Simulation summary

Ti3Mo5 (Im-3m) was studied in r2SCAN+rVV10, where its formation energy equals -0.06 eV/atom.
Within PET-OMAD-S+D3(BJ) (machine-learned potential), MgCd3Zn2Te6 (P3m1) (remark: without LO-TO splitting) is found to have a highest zone-center phonon frequency of 285 cm-1.
Within LAK, Ni3Pt5Si4 (I-42m) (I-42m atomic arrangement with 42% mixed pairs) is found to have a density of states within about 0.4 eV of the Fermi level of 0.389 states/eV per atom.
Within r2SCAN meta-GGA, Ir12Co2Ni (I4/m) is found to have a density of states within about 0.4 eV of the Fermi level of 0.936 states/eV per atom, a spin polarisation near the Fermi level of -10.46 % and a largest spin moment on one atom of 1.987 μB.
PtCu6 (Fmmm) was studied in r2SCAN meta-GGA, where its volume equals 12.4 Å³/atom.
SrZrTeO6 (P312) (pressure: 9 GPa) was studied in TPSS, where its mean electron effective mass equals 0.56 m_e.
YSc2AlN4 (C2/m) was studied in SCAN, where its hole mass (harmonic mean over directions) equals 0.418 m_e.
Within DFT-LDA, Sc2PdSb3 (P-4m2) (+1.5% biaxial strain parallel to (001)) is found to have a density of states within about 0.2 eV of the Fermi level of 0.713 states/eV per atom.
Within MACE-MPA-0 (machine-learned potential), Zr8Ru3Zn (P4/mmm) (remark: without LO-TO splitting) is found to have a highest zone-center phonon frequency of 208 cm-1.
CoPdNi (Imm2) (+0.8% biaxial strain parallel to (001)) was studied in DFT (PBEsol), where its net magnetic moment equals 0.93 μB/atom.
Within rVV10, WSnTe4 (Cm) is found to have a formation energy of 0.16 eV/atom.
Within r2SCAN+rVV10, ordered Sc2S0.5Se0.5Te2 (R3m) is found to have a density of 4.881 g/cm³, a mean distance to the nearest neighbour of 2.793 Å, a lattice constant a of 3.994 Å, a lattice constant c of 59.20 Å and a mean distance from the Sc site to its 6 nearest neighbours of 2.840 Å.
Experimentally, PuS (Fm-3m) has a formation enthalpy of -105 kcal/mol, or -2.2766 eV/atom (298 K). Within DFT-LDA, plutonium monosulfide (Pm-3m) (remark: doubtful: it includes the strain energy of another functional's geometry) is found to have a formation energy of -1.63 eV/atom.
Within r2SCAN meta-GGA, ordered Cd0.4Hg0.4Zn0.2Se0.6S0.4 (Cm) is found to have a volume of 26.4 Å³/atom.
Within DFT-LDA, ZnGa2SnN4 (Pm) is found to have a hole mass (harmonic mean over directions) of 0.324 m_e.
Mn6Te5S (R3) was studied in r2SCAN meta-GGA, where its largest spin moment on one atom equals 4.391 μB.